Calculated properties

TiCl4/SiH3N(CH3)2 thermal ALD of TiSi2 on Si/Ti-terminated C54-TiSi2(131) (a < b < c axes), doses: 10 Pa for 2 s then 100 Pa for 10 s, with 5 s purges | a mean-field microkinetic model on r2SCAN+rVV10//rev-vdW-DF2 (worse than guessing on published processes) (remark: this model missed its lab check; some by-products' volatility is assumed; saturation is unsure, as dense layers rebuild the surface; no growth of TiSi2, with solid SiC favoured; that may be false, as this functional puts deposition too far uphill) | net Si growth per cycle (100 °C): 0.00 atoms/nm² | net Ti growth per cycle (100 °C): 0.00 atoms/nm²